Computed values

terbium hydride TbH3 (Pmmn); DFT-HSE06 (remark: 4f levels left out); calculated band gap: 1.5 eV
iron vanadium oxide Fe3V2O8 (Cmce); r2SCAN+U; atomic volume: 11 Å^3/atom
Bi2Ru2SiSr (P2_1/m); DFT-r2SCAN (remark: the magnetic order is undecided); largest atom-resolved magnetic moment: 0.29 μ_B; μ_0M_s: 0.00 T; unsigned degree of spin polarisation at E_F: 0.00 %; energy of the lowest non-ferromagnetic order relative to the ferromagnetic state: -2 meV per magnetic atom
clausthalite (PbSe); r2SCAN+rVV10; theoretical density: 8.21 g/cm^3; decomposition energy ΔE_d (compound minus competing phases): -358 meV atom⁻¹; crystal binding energy relative to isolated atoms: 3.57 eV atom⁻¹ [expt.: density = 8.15 g/cm³ (cubic), cohesive energy = 523 kJ/mol (heats of formation)]
Sc4C3 (I-43d), (332) surface; r2SCAN+rVV10 (remark: may be polar); γ_surf: 2.3 J/m2
neodymium magnesium titanium oxide Nd2MgTiO6 (P2_1/c); DFT-r2SCAN; bulk modulus B: 167 GPa
AgS2Sb (P4_122); DFT-r2SCAN; E_form: -0.2 eV atom⁻¹ [expt.: AgS2Sb (phase not stated): formation enthalpy = -103 kJ/mol (298 K, EMF)]
lithium manganese phosphide LiMnP (Pbam); DFT-r2SCAN; rigidity modulus: 43 GPa; Young modulus: 103 GPa
calcium manganese aluminum oxide CaMnAl2O6 (C2/c); r2SCAN+U; atomic volume: 11 Å^3/atom
CaLi2Sb2Te3Ti3 (R3m), double counting: fixed, bands: r2scan, kelvin: 600; r2SCAN+DMFT at 600 K with a fixed double counting; relative DMFT spectral weight of the magnetic ions at the poorer gap edge (taken as 0 for no gap or a gap set by a wide band): 0.00 %
manganese aluminum fluoride MnAlF7 (P2_1/c); r2SCAN+U; atomic volume: 11 Å^3/atom
GeAs2S5 (P2/c); r2SCAN+rVV10; total magnetic moment per atom: 0.0 μ_B/atom